DFT results

clean Si(100)-p(2×2) with buckled dimers, C atom (bonded to O and Mo; C-O 1.14 Å, C-Mo 2.11 Å; one of 2 alike) of intact adsorbed Mo(CO)6, surface coverage 0.85 nm⁻² by HSE06 ΔSCF on r²SCAN+rVV10 geometries (remark: its lab check passed, but had no case like this; at best metastable, as a reacted form is lower; less sure, as electrons probably drifted into a level that the hole pulls down) → C 1s core ionization energy (relative to the vacuum level of the surface with no adsorbate, calibrated using one experimental peak) 292.85 eV